Computed values

The (110) surface plane of InSb (slab thickness = 13.7 Å) was studied in DFT-LDA, where its E_vac − E_CBM equals 4.18 eV. Measurements on it find an electron affinity of 4.59 eV (single crystal, (110) face, photoelectric threshold minus gap). Within AM05, the (101̄0) surface plane of In₆As₃SbP₂ (P31m) (slab thickness = 6.4 Å) is found to have an E_vac − E_CBM of 4.03 eV. Within DFT-LDA, the (101̄0) surface plane of 2H-SiC (P6₃mc) (slab thickness 10.7 Å, H-passivated) is found to have an E_vac − E_CBM of 2.24 eV. Within DFT (PBEsol), the (100) surface of anhydrite (CaSO4) (Cmcm) (10.5 Å film) is found to have an E_vac − E_CBM of 1.76 eV. The (110) surface plane of fergusonite NbYO₄ (C2/c) (slab thickness = 9.5 Å) was studied in DFT (PBE), where its E_vac − E_CBM equals 1.86 eV. Within HSE06 hybrid DFT, a sheet of Hf3Se2S4 is found to have an E_vac − E_CBM of 4.85 eV. Within DFT (PBE), the (112̄0) surface plane of GaInNAs (P3m1) (slab thickness = 5.7 Å) is found to have an E_vac − E_CBM of 4.69 eV. A two-dimensional crystal of ordered Sb₂Se₁.₅Te₁.₅ (C2/m) (2-layer slab) was studied in r2SCAN+D3(BJ), where its E_vac − E_CBM equals 4.52 eV. Within DFT (PBE), the (100) surface plane of Ge₅Si (Imm2) (slab thickness 4.0 Å, H-passivated) is found to have an E_vac − E_CBM of 3.11 eV. The (101̄0) surface plane of hexagonal ZnSe (slab thickness = 10.5 Å) was studied in DFT-LDA, where its E_vac − E_CBM equals 4.32 eV. When ZnSe (F-43m) is measured, the electron affinity is 4.09 eV (300 K). The (100) surface plane of CdBaAsF (P4/nmm) (slab thickness = 4.4 Å) was studied in r2SCAN meta-GGA, where its E_vac − E_CBM equals 2.63 eV. Within DFT (PBE), the (0001) surface of GaAlO3 (R-3) (17.9 Å film) is found to have an E_vac − E_CBM of 3.01 eV. Within DFT-LDA, the (112̄0) surface plane of alpha-GeTe (R3m) (slab thickness = 6.3 Å) is found to have an E_vac − E_CBM of 4.65 eV. In the lab, GeTe (R3m) shows an electron affinity of 4.2 eV (2e+20 carriers per cm³, from Al-Al2O3-GeTe junction, tunnelling). The (010) surface plane of SnSi₂ (Imm2) (slab thickness 18.4 Å, H-passivated) was studied in HSE06@PBE, where its E_vac − E_CBM equals 3.67 eV. Within HSE06 hybrid DFT, the (112̄0) surface plane of GaIn₂PAs₂ (P3m1) (slab thickness = 8.4 Å) is found to have an E_vac − E_CBM of 3.76 eV. The (112̄0) surface plane of ZnMgSSe (P3m1) (slab thickness = 4.1 Å) was studied in HSEsol, where its E_vac − E_CBM equals 3.00 eV. Within DFT (PBEsol), the (001) surface plane of Si (C2/m) (slab thickness 17.3 Å, H-passivated) is found to have an E_vac − E_CBM of 4.16 eV. Within RPBE, the (11-20) surface of GaBAs2 (R3m) (7.4 Å film) is found to have an E_vac − E_CBM of 4.26 eV. Within PBE+D3, the (100) surface plane of SrHBr (P4/nmm) (slab thickness = 10.5 Å) is found to have an E_vac − E_CBM of 1.69 eV. Within DFT (PBEsol), the (11-20) surface of Ga2CO (R3m) (6.6 Å film) is found to have an E_vac − E_CBM of 5.08 eV. Within DFT (PBEsol), the (110) surface of chalcopyrite CdSiAs2 (I-42d) (4.2 Å film) is found to have an E_vac − E_CBM of 4.40 eV. Experiment gives CdSiAs2 (chalcopyrite, I-42d) an electron affinity of 3.85 eV. A two-dimensional crystal of HgCd₃Cl₅Br₃ (Cm) (2-layer slab) was studied in DFT-LDA (remark: doubtful), where its E_vac − E_CBM equals 5.25 eV. Within vdW-DF-cx, the (010) surface of ScAl5N6 (C2/m) (13.2 Å film) is found to have an E_vac − E_CBM of 3.83 eV. Within DFT (PBEsol), the (112̄0) surface plane of ordered GaP₀.₈As₀.₂ (R3m) (slab thickness = 3.9 Å) is found to have an E_vac − E_CBM of 3.80 eV. The (110) surface plane of ordered HgSe₀.₅Te₀.₅ (Pmc2₁) (slab thickness = 11.6 Å) was studied in DFT (PBEsol), where its E_vac − E_CBM equals 4.70 eV. The (110) surface plane of chalcopyrite-type SnZnP₂ (slab thickness = 6.0 Å) was studied in HSE06@PBE, where its E_vac − E_CBM equals 4.94 eV. When SnZnP2 (chalcopyrite, I-42d) is measured, the electron affinity is 4.25 eV. The (001) surface of SrNiO2 (Cmcm) (7.4 Å film) was studied in DFT (PBEsol), where its E_vac − E_CBM equals 3.18 eV. The (101̄0) surface plane of LiAgCl₂ (R3̄m) (slab thickness = 5.4 Å) was studied in HSE06@PBE, where its E_vac − E_CBM equals 3.12 eV. The (110) surface of In2NP (Pmc21) (13.3 Å film) was studied in DFT (PBEsol), where its E_vac − E_CBM equals 4.74 eV. Within DFT (PBE), the (001) surface plane of AlPO₄ (P2₁) (slab thickness = 13.5 Å) is found to have an E_vac − E_CBM of 3.32 eV. A sheet of 2H-SnS2 (P-3m1) (1 layer) was studied in r2SCAN+rVV10, where its E_vac − E_CBM equals 5.15 eV. Experimentally, SnS2 (P-3m1) has an electron affinity of 4.16 eV (single crystal, 300 K, slight surface contamination, possible band bending, XPS and IPES). Within PBE0@PBE, the (100) surface plane of alpha-cristobalite GeO₂ (slab thickness = 5.0 Å) is found to have an E_vac − E_CBM of 3.95 eV.